According to PBE, Ba₂FeNbO₆ (P4/mmm) ((001) biaxial strain, ε = +3%) (remark: not the ground state) has a magnetization M of 0.45 μB/atom.
According to PBE, Fe₃CdSn (R3m) ((0001) biaxial strain, ε = -0.75%) has a magnetization M of 1.28 μB/atom.
According to AM05, Ba₂CuMoSe₆ (I4/m) has a magnetization M of 0.13 μB/atom.
At the optB86b-vdW level, CrFeAlSb (P2₁) shows a magnetization M of 0.98 μB/atom.
According to PBE, Co₂PtNi (Cmmm) has a magnetization M of 1.12 μB/atom.
At the PBE level, alpha-MnS (remark: not the ground state) shows a magnetization M of 2.23 μB/atom.
According to PBEsol, TiBiSc₂O₆ (R3) has a magnetization M of 0.10 μB/atom.
According to PBE, rutile VO₂ (P4₂/mnm) (ε_[001] = +1.2%, uniaxial) has a magnetization M of 0.33 μB/atom.
According to r²SCAN, CdI2-type FeI₂ ((0001) biaxial strain, ε = -4.5%) has a magnetization M of 0.00 μB/atom.
At the PBEsol level, Mn₂Fe₃ (Fmmm) ((001) biaxial strain, ε = -3.6%) shows a magnetization M of 1.48 μB/atom.
According to PBEsol, MnFePd6 (P4/mmm) has a magnetization M of 1.09 μB/atom.
At the SCAN level, FeCo2Pt (C2/m) shows a magnetization M of 1.82 μB/atom.
At the r²SCAN level, RbMn₃TaO₉ (P6̄c2) shows a magnetization M of 0.64 μB/atom.
At the WC level, MgZnCo2F10 (C2) shows a magnetization M of 0.57 μB/atom.
According to PBE, La₂RuScO₆ (I4/m) has a magnetization M of 0.10 μB/atom.
According to PBE+U, Gd₂HgSi₃ (P6/mmm) has a magnetization M of 0.00 μB/atom.
At the PBEsol level, NiO (R-3m) (-1% uniaxial strain along [11-20]) shows a magnetization M of 0.00 μB/atom.
According to PBE, KGdSeTe (R3m) ((0001) biaxial strain, ε = +2.25%) has a magnetization M of 1.75 μB/atom.
At the PBE level, BaCrSb₂ (I4/mmm) (ε_[001] = +1.5%, uniaxial) shows a magnetization M of 0.00 μB/atom.
At the PW91 level, Co₂RuAl (Fm3̄m) (at the lattice parameters of Co₂FeAl) shows a magnetization M of 0.94 μB/atom.
At the PBEsol level, Fe₂CoNi₂ (I4mm) (remark: doubtful) shows a magnetization M of 1.51 μB/atom.
At the PBEsol level, CuCrWS4 (P2/m) shows a magnetization M of 0.23 μB/atom.
According to LDA, KTiPBr (R3m) has a magnetization M of 0.25 μB/atom.
At the PBEsol level, CrMn2Se3 (C2/m) shows a magnetization M of 0.15 μB/atom.